Calculated properties

| formula | theory | result |
|---|---|---|
| a Σ27(115) grain boundary in Cu with S in hole 1, in a 3-fold cell | r2SCAN (our DFT code, relaxing) | energy of segregation per defect -0.795 eV; E_GB 0.544 J/m^2; excess volume V_ex 0.567 Å; area-specific resistance 0.4133 fΩ m² |
| a Σ13(510) grain boundary in Mo with C in hole 2 and C in hole 3 | PET-MAD (a learned potential) | energy of segregation per defect -0.823 eV; E_GB 0.641 J/m^2; excess volume V_ex 0.607 Å |
| Σ3(111) grain boundary in W with O at interstitial site 1 and Si at the roomy substitutional site | PET-MAD (a learned potential) | energy of segregation per defect -1.72 eV; excess volume V_ex 1.47 Å |
| a Σ3(111) grain boundary in Cu with O in hole 3, in a 3-fold cell | LDA (Quantum ESPRESSO, on a learned potential's structure) | energy of segregation per defect -0.257 eV; E_GB -0.244 J/m^2 |
| Σ11(113) grain boundary in rhodium with phosphorus replacing the host atom at the most spacious site | r2SCAN meta-GGA | energy of segregation per defect -0.971 eV; E_GB -0.795 J/m^2; excess volume V_ex 0.897 Å; area-specific resistance 0.5054 fΩ m² |
| Ru(10-11) GB with C_i at site 1 and C_Ru at the large-volume site | PET-MAD (a learned potential) | energy of segregation per defect -0.166 eV; E_GB -0.00544 J/m^2; excess volume V_ex 1.18 Å |
| (11-23) grain boundary in Ru with S at interstitial site 2 and a vacancy at the expanded site | r2SCAN meta-GGA | energy of segregation per defect -2.78 eV; E_GB 0.274 J/m^2; excess volume V_ex 0.650 Å; area-specific resistance 0.902 fΩ m² |
| Ru (10-12) GB with O interstitials at sites 1 and 3 | PET-MAD (a learned potential) | energy of segregation per defect -1.52 eV; E_GB -2.10 J/m^2; excess volume V_ex 1.18 Å |
| Mo Σ9(114) GB with O segregated to the spacious substitutional site | LDA (Quantum ESPRESSO, on a learned potential's structure) | energy of segregation per defect -2.47 eV; E_GB 0.196 J/m^2 |
| Σ3(111) boundary in copper, modeled in a 2-fold cell, with C occupying interstitial void 3 and both the roomy and the compressed host site vacant | PET-MAD (a learned potential) | energy of segregation per defect -0.699 eV; E_GB 0.431 J/m^2; excess volume V_ex 0.637 Å |
| a (20-23) grain boundary in Ru with O in hole 1 and C in hole 3 | PET-MAD (a learned potential) | energy of segregation per defect -1.17 eV; excess volume V_ex 0.579 Å |
| Σ7 (123) boundary in tungsten with hydrogen occupying interstitial position 1 | r2SCAN (our DFT code, relaxing) | energy of segregation per defect -0.919 eV; excess volume V_ex 0.338 Å; area-specific resistance 1.113 fΩ m² |
| Σ5(310) Co grain boundary (variant 2) interstitially doped with S (site 1) and B (site 3) | PET-OMATPES (a learned potential) | energy of segregation per defect -2.00 eV; E_GB -1.52 J/m^2; excess volume V_ex 1.25 Å |
| (21-30) grain boundary in Ru with a vacancy at the tight site | r2SCAN (our DFT code, relaxing) | energy of segregation per defect -2.70 eV; E_GB 1.97 J/m^2; excess volume V_ex 0.297 Å; area-specific resistance 0.6009 fΩ m² |
| Ir Σ3(111) GB with a vacancy at the tight site (6× supercell) | PET-MAD (a learned potential) | energy of segregation per defect -0.0970 eV; E_GB 0.726 J/m^2; excess volume V_ex 0.272 Å |
| Σ17(410) grain boundary in Mo with O in hole 3 and C for its roomy atom and O for its tight atom | PET-MAD (a learned potential) | energy of segregation per defect -1.44 eV; excess volume V_ex 1.06 Å |
| Rh Σ11(113) grain boundary with B substituted at the tight site | PET-MAD (a learned potential) | energy of segregation per defect -0.405 eV; E_GB -0.113 J/m^2; excess volume V_ex 0.663 Å |
| Ir Σ11(113) grain boundary with O at interstitial site 1 | r2SCAN meta-GGA | energy of segregation per defect -1.54 eV; E_GB -1.41 J/m^2; excess volume V_ex 0.895 Å; area-specific resistance 0.8223 fΩ m² |
| Σ27(115) grain boundary in Cu with one vacancy at the loose site and one at the tight site | PET-MAD (a learned potential) | energy of segregation per defect -1.18 eV; E_GB 0.781 J/m^2; excess volume V_ex 0.169 Å |